Simulation summary

With DD-r²SCAN, we obtain for the Mg_Si-B_C complex in 4H-silicon carbide (at the hexagonal Si site and the quasi-cubic C site, total magnetic moment 2 μB (charge +1) and 1 μB (charge 0), metastable state of charge +1) (remark: one charge is never the lowest (negative U); such barriers missed their lab check, and real ones can be far lower) a hole capture barrier from Marcus theory (initial charge state 0) of 0.01 eV.
With HSE, we obtain for the S_Si-Ge_Si complex in diamond cubic silicon (overall spin moment 1 μB when the defect charge is +1, 0 μB when it is 0) (remark: other motions may carry the capture; such barriers missed their lab check, and real ones can be far lower) a Marcus activation energy for electron capture by the defect in charge state +1 of 0.14 eV.